When an ordered alloy with S substituting for 1 of 16 Ru atoms in Ru in P6$_{3}$/mmc (neutral Ru15S cell of symmetry Pm, in tension along [0001], other stresses relaxed) is calculated with DFT-r2SCAN (remark: not checked against measurements; the cell distorts with no load, and only one orientation of that was followed; earlier instabilities weren't tested; the pure host has one before its peak), the ideal tensile strength σ$_{ideal}$ at the first Cauchy stress maximum is 29.3 GPa, the critical engineering strain ε$_{c}$ at peak tensile stress is 9.4 % and the relative change in ideal tensile strength (ITS) compared with the undoped material is -35.6 %.
When the reaction Si3H8* → SiH3SiH2SiH2* + H* on Si-terminated PtSi(011) (axes b < a < c) precovered with 5.1 F per nm² (1.58 nm² cell) is calculated with rev-vdW-DF2 (remark: not checked against measurements; it may split as it lands), the reaction energy relative to isolated adsorbed species, without coadsorbate interactions is 0.03 eV.